Calculated properties

According to HSE06 hybrid DFT, Ga4NPAs2 [#115] has a calculated energy gap of 0.78 eV.

According to HSE06 hybrid DFT, ZnIrFeTi [#216] (spins up-up-down-down) has a calculated energy gap of 0.00 eV.

At the evGW@r2SCAN level, BiBa2Li2Sb [#74] (+2% biaxial strain in the (001) plane, other dimensions held) shows a calculated energy gap of 0.96 eV.

At the SCAN+rVV10 level, Ba2CuO3 [Immm] (-2.4% uniaxial strain along [010]) shows a calculated energy gap of 0.00 eV.

According to TPSSh, Sb4TeSe3Br4 [#156] has a calculated energy gap of 1.43 eV.

According to SG4, Mo8Ti [#139] has a calculated energy gap of 0.00 eV.

At the WC level, PbPd5As [#123] (on the lattice of Pd5PbP) shows a calculated energy gap of 0.00 eV.

According to r2SCAN meta-GGA, Cs3SbF6 [#146] has a calculated energy gap of 4.98 eV.

At the r2SCAN meta-GGA level, Mn4P3 [C2/m] shows a calculated energy gap of 0.00 eV.

At the r2SCAN0 level, silver orthotellurate [#148] shows a calculated energy gap of 2.14 eV.

According to HSE06 hybrid DFT, InFeY [#12] (at 6 GPa) (remark: doubtful: it relaxed to a cell whose proportions differ from the given one's by over 8%) has a calculated energy gap of 0.00 eV.

At the DFT (PBEsol) level, PtPdCo4 [#8] (on the lattice of Co4PdNi) shows a calculated energy gap of 0.00 eV.

According to SOGGA11, Pd18Ta2Cd3Zn [#107] has a calculated energy gap of 0.00 eV.

At the DFT (PBEsol) level, silica [#87] shows a calculated energy gap of 6.23 eV. Experimentally, SiO2 (phase not stated) has a band gap of 9.0 eV (indirect).

According to HSE06 hybrid DFT, SiBi4Se7 [P-3m1] (-4.5% biaxial strain in the (0001) plane) has a calculated energy gap of 0.68 eV.

According to HSE06 hybrid DFT, NiTaGe [#189] has a calculated energy gap of 0.00 eV.

At the OFR2 level, Sn3Pd4Au2 [#2] (on the lattice of Au2Ag4Sn3) shows a calculated energy gap of 0.00 eV.

According to DFT (PBEsol), AuCuCoSn [Ama2] has a calculated energy gap of 0.00 eV.

At the DD-RSH-CAM level, Zn6CdSe7 [#160] (+1.5% biaxial strain in the (0001) plane) shows a calculated energy gap of 2.21 eV.

According to DFT (PBEsol), PdMg2Sr [#63] has a calculated energy gap of 0.00 eV.

At the DFT-LDA level, C18H10F3NO6S4 [#2] shows a calculated energy gap of 0.88 eV.

At the HSE06 hybrid DFT level, In8CuAuNi2 [#89] (+0.75% shear strain between [001] and [110]) shows a calculated energy gap of 0.00 eV.

According to DFT-LDA, Nb5Mo [P4/mmm] has a calculated energy gap of 0.00 eV.

According to HSE12s, Pt3Hf5 [#115] has a calculated energy gap of 0.00 eV.